Computed values

Crystal; Space group; System; Method; Tensile surface stress averaged over directions [N/m]
MgGa2; P63/mmc; (0001) surface, ending in half a plane of Mg over Ga; r2SCAN; 0.8
CaMnBi2; No. 129; (001) facet, a half layer of Bi termination above Ca; r2SCAN+rVV10; 1.1
Ba2Ca2Bi2O; I4/mmm; (100) surface, ending in Ba2Ca2Bi2O over Ba2Ca2Bi2O; r2SCAN+rVV10; 0.7
manganese(IV) sulfate (Mn(SO4)2); No. 12; (100) facet, O termination above S, O and 2 O; r2SCAN+U+rVV10; 0.1
YZnSn; No. 194; (10-10) facet, a half layer of Y termination above ZnSn; r2SCAN; 1.2
TlFe2Se2; No. 63; (110) facet, Se termination above Tl; r2SCAN; 0.6
wurtz-kesterite Li2ZnSnSe4; -; (010) facet, LiZnSe2 termination above LiSnSe2; r2SCAN; 0.2
CuNbTe2; No. 11; (10-1) facet, 2 Te termination above Nb; r2SCAN; 1.1
C7H12Li2O11S; No. 2; (001) facet, 2 H termination above a half layer of H and 2 O; r2SCAN+rVV10; 0.3
LiCa2InGe2; No. 62; (101) facet, Li termination above LiGe; r2SCAN; 0.3
Ba3(CO3)Cl4; Pnma; (011) surface, ending in 2 Cl over Ba; r2SCAN; 0.2
Sc6Sb5Se; C2/m; (10-1) surface, ending in Sc6Sb5Se over Sc6Sb5Se; r2SCAN; 1.5
LaPdSnGe; No. 63; (010) facet, Sn termination above La; r2SCAN; 1.3
BaAg2GeS4; No. 121; (100) facet, 2 S termination above BaAg2Ge; r2SCAN; 1.3
BaY2S3; No. 164; (10-12) facet, S termination above Y; r2SCAN; 1.3
NaPb2IO6; No. 14; (100) facet, a half layer of Na termination above O; r2SCAN; 0.5
CsCl-type LaAg; Pm-3m; (111) surface, ending in half a plane of Ag over La; r2SCAN; 1.2
Ba5In5O12; No. 2; (011) facet, a half layer of In termination above BaO2, In and O; r2SCAN; 0.6
Mn2Au5; No. 12; (001) facet, a half layer of Au termination above Au, Mn, Au, Au and Mn; r2SCAN; 1.9
Nb4VS8; No. 194; (10-10) facet, a half layer of Nb termination above 2 S; r2SCAN; 0.7
YNiGe2; No. 63; (010) facet, Ge termination above Y; r2SCAN; 0.8
ZrMoSi; Pnma; (001) surface, ending in Zr over Si; r2SCAN; 2.6
LaRhSn2; No. 63; (010) facet, Sn termination above La; r2SCAN; 0.3
AuPS4; P-1; (110) surface, ending in S over S and S; r2SCAN+rVV10; 0.0